Computed values

| Formula | Space group | System | Method | Result |
|---|---|---|---|---|
| NiRu3Co2 | Amm2 | +3% biaxial strain in the (100) plane | r²SCAN | net moment 0.74 μB per atom |
| tetragonal Sc5Co4Pb | P4/mmm | - | SevenNet-l3i5 (machine-learned potential) | elastic constant C44 16.06 GPa; Poisson's ratio (Hill average) 0.390; longitudinal speed of sound in a polycrystal 4.589 km/s; transverse speed of sound in a polycrystal 1.951 km/s; elastic Debye temperature 254.1 K |